DFT results

Cd4O8SiSn (#82) by HSEsol → calculated band gap 2.44 eV
Ge2SSeSn2Te2 (#6), biaxial ε∥ = -1.5%, (001) plane by rev-vdW-DF2 → calculated band gap 0.19 eV
BInN3Sc (#164) by PBEsol → calculated band gap 0.64 eV
As2Ga2In3P3 (#44) by PBEsol → calculated band gap 0.28 eV